ZnPt₆W [P4/mmm, No. 123] / LDA / density of states N(E) averaged over approximately EF ± 0.2 eV 0.530 states/eV per atom
Co₃Ru₃TiTa [P-4m2, No. 115] / PBEsol / cell volume per atom 12.8 Å^3/atom
CuNiRh₄ [P3m1, No. 156] / LDA / cell volume per atom 12.6 Å^3/atom
MgO [R3m, No. 160] / optB88-vdW / theoretical min. direct gap 3.762 eV; vs experiment: MgO (Fm-3m): band gap 7.8 eV (direct)
Mg₂SnF₆ [P-62m, No. 189] / LDA / theoretical min. direct gap 4.137 eV
RbKSe₂O₈F₂ [P1, No. 1] / HSEsol / theoretical min. direct gap 5.194 eV
SnAg₄Sr [F-43m, No. 216] / PET-OMAD-S (machine-learned potential) / formation energy from the elements -0.25 eV atom⁻¹
GaSb [Pa-3, No. 205], -1.6% biaxial strain in the (111) plane / PET-OMAD-S (machine-learned potential) / E(ε) − E(0) 3.719 meV per atom / avg. in-plane stress (+ = tension) -1.423 GPa
InTiSc₂O₆ [R3, No. 146] / PBEsol / cell volume per atom 11.6 Å^3/atom
NbNaCs₂OF₅ [I4mm, No. 107], -0.5% uniaxial strain along [110] / TM / density of states N(E) averaged over approximately EF ± 0.2 eV 0.544 states/eV per atom
AgNbHf [I4mm, No. 107], on the lattice of HfZrAg / PBEsol+SOC / density of states N(E) averaged over approximately EF ± 0.2 eV 1.441 states/eV per atom
Al₂Ir₃Ta [P6₃/mmc, No. 194] / PBEsol (remark: without LO-TO splitting) / highest optical phonon frequency at Γ 372 cm-1
HgBe₃S₄ [P-43m, No. 215] / PET-OMAD-S (machine-learned potential) / bulk elastic modulus 86 GPa
Fe5Co2 [C2/m], +1.5% uniaxial strain along [010] / MACE-MPA-0 (machine-learned potential) / cell volume per atom 11.8 Å^3/atom
ZrHfS₃Se [Pm, No. 6] / LDA (remark: doubtful) / me* 0.58 m₀
CuZn₂La₂ [C2/m, No. 12] / HSE06 / theoretical band gap 0.00 eV